nickel adatom on copper (100); transition-state theory on r2SCAN+rVV10 (remark: this method missed its lab check on barriers; the prefactor is assumed, and may be tenfold off); Γ_ex per path for adatom exchange with a surface atom at 25 °C 0.045 s⁻¹; Γ_ex per path for adatom exchange with a surface atom at 100 °C 28 s⁻¹; Γ_ex per path for adatom exchange with a surface atom at 250 °C 43000 s⁻¹; Γ_ex per path for adatom exchange with a surface atom at 400 °C 2.5e+06 s⁻¹